DFT (r2SCAN) run on TaRhPd6 [I4/mmm] finished: Re(ε) at 633 nm = -7.6, Im(ε) at 633 nm = 34
DFT (r2SCAN) run on trigonal Ru3Hf2Sc [P-3m1] finished: Re(ε) at 633 nm = 3.2, Im(ε) at 633 nm = 21
DFT (r2SCAN) run on orthorhombic RuTa3 [Immm] finished: Re(ε) at 633 nm = -0.70, Im(ε) at 633 nm = 32
DFT (r2SCAN) run on tetragonal Rh2Mg4Sr [P42/mnm] finished: Re(ε) at 633 nm = -9.2, Im(ε) at 633 nm = 16
DFT (r2SCAN) run on tetragonal Zn2Ir2Cr [I4/mmm] finished: Re(ε) at 633 nm = 17, Im(ε) at 633 nm = 40
DFT (r2SCAN) run on Ca6Mg2In [P-3m1] finished: Re(ε) at 633 nm = -8.8, Im(ε) at 633 nm = 6.6
DFT (r2SCAN) run on hexagonal SnAgHo [P63mc] finished: Re(ε) at 633 nm = 14, Im(ε) at 633 nm = 34
DFT (r2SCAN) run on trigonal Ga3Pt2 [P-3m1] finished: Re(ε) at 633 nm = 7.3, Im(ε) at 633 nm = 18
DFT (r2SCAN) run on LaRh3Si2 [P6/mmm] finished: Re(ε) at 633 nm = 1.6, Im(ε) at 633 nm = 15
DFT (r2SCAN) run on tetragonal Cu3Pt4Ir [I4/mmm] finished: Re(ε) at 633 nm = -18, Im(ε) at 633 nm = 27
DFT (r2SCAN) run on SrRh4Ge6 [I-42m] finished: Re(ε) at 633 nm = 15, Im(ε) at 633 nm = 20
DFT (r2SCAN) run on tetragonal Rh5Sc3Si2 [P4/mbm] finished: Re(ε) at 633 nm = 2.9, Im(ε) at 633 nm = 13